Computed values

A free-standing 1.2 nm thick (111) film of Co (Fm-3m) (6 atomic layers, 300 K, current along [10-1]) was studied in RPBE on rescaled PBEsol geometries (remark: not checked against measurements), where its ballistic conductance per width equals 17.8 G₀/nm, its ballistic conductance per cross-sectional area equals 1.12 ×10¹⁵ S/m², its ratio to the bulk's ballistic conductance per area equals 0.704, its ratio to the bulk's conductivity (at the same constant relaxation time) equals 0.826 and its share of the ballistic conductance in the majority spin channel equals 46 %. A freestanding (110) thin film (t = 0.75 nm) of CoSi2 (Fm-3m) (4 layers of atoms, upper face decorated with ordered fluorine adatoms (5 nm⁻²), J ∥ [001], T = 300 K) was studied in r²SCAN (remark: not checked against measurements), where its ballistic conductance per width equals 3.13 G₀/nm, its ballistic conductance per cross-sectional area equals 0.322 ×10¹⁵ S/m², its ratio to the bulk's ballistic conductance per area equals 0.407, its ratio to the bulk's conductivity (at the same constant relaxation time) equals 0.132 and its ratio to the clean film's ballistic conductance (along the same crystal direction) equals 0.489. A freestanding (10-10) thin film (t = 0.84 nm) of MoP (P-6m2) (6 atomic layers thick, different top and bottom surfaces, ordered adsorption of F (9.7 atoms/nm²) on the P-terminated top only, conduction along [1-210] at 300 K) was studied in r²SCAN (remark: not checked against measurements), where its ballistic conductance per width equals 7.33 G₀/nm, its ballistic conductance per cross-sectional area equals 0.675 ×10¹⁵ S/m², its ratio to the bulk's ballistic conductance per area equals 1.13, its ratio to the bulk's conductivity (at the same constant relaxation time) equals 0.701 and its ratio to the clean film's ballistic conductance (along the same crystal direction) equals 0.953. Within PBEsol on rescaled r²SCAN geometries, a free-standing 0.75 nm thick (100) film of RuAl (Pm-3m) (5 atomic layers, both faces Al-terminated, with 5.6 H atoms/nm² adsorbed in an ordered layer on the top face, 300 K, current along [010]) (remark: not checked against measurements) is found to have a ballistic conductance per width of 4.91 G₀/nm, a ballistic conductance per cross-sectional area of 0.511 ×10¹⁵ S/m², a ratio to the bulk's ballistic conductance per area of 0.399, a ratio to the bulk's conductivity (at the same constant relaxation time) of 0.376 and a ratio to the clean film's ballistic conductance (along the same crystal direction) of 1.00. Within RPBE on rescaled r²SCAN geometries, a freestanding (100) thin film (t = 1.75 nm) of W (Im-3m) ([001] transport, 11 ML slab, 300 K) (remark: not checked against measurements) is found to have a ballistic conductance per width (Fermi level shifted by -0.2 eV) of 17.1 G₀/nm, a ballistic conductance per width (Fermi level shifted by -0.1 eV) of 15.5 G₀/nm, a ballistic conductance per width (Fermi level shifted by +0.1 eV) of 16.7 G₀/nm and a ballistic conductance per width (Fermi level shifted by +0.2 eV) of 16.4 G₀/nm. A free-standing 3.14 nm thick (100) film of IrAl (Pm-3m) (21 atomic layers, both faces Al-terminated, 300 K, current along [011]) was studied in RPBE on rescaled r²SCAN geometries (remark: not checked against measurements), where its ballistic conductance per width (Fermi level shifted by -0.2 eV) equals 11.9 G₀/nm, its ballistic conductance per width (Fermi level shifted by -0.1 eV) equals 13.1 G₀/nm, its ballistic conductance per width (Fermi level shifted by +0.1 eV) equals 17.0 G₀/nm and its ballistic conductance per width (Fermi level shifted by +0.2 eV) equals 21.6 G₀/nm. Within PBEsol + non-self-consistent spin-orbit coupling on rescaled r²SCAN geometries, a freestanding (100) thin film (t = 1.83 nm) of Nb (Im-3m) ([011] transport, 11 ML slab, 300 K) (remark: not checked against measurements) is found to have a ballistic conductance per width of 26.0 G₀/nm, a ballistic conductance per cross-sectional area of 1.12 ×10¹⁵ S/m², a ratio to the bulk's ballistic conductance per area of 0.583 and a ratio to the bulk's conductivity (at the same constant relaxation time) of 0.481. Within RPBE on rescaled r²SCAN geometries, a free-standing 4.04 nm thick (111) film of NiSi2 (Fm-3m) (39 atomic layers, both faces Si-terminated and cut 0.78 Å above the next Ni layer, 300 K, current along [1-21]) (remark: not checked against measurements) is found to have a ballistic conductance per width of 27.2 G₀/nm, a ballistic conductance per cross-sectional area of 0.512 ×10¹⁵ S/m², a ratio to the bulk's ballistic conductance per area of 0.825 and a ratio to the bulk's conductivity (at the same constant relaxation time) of 0.671.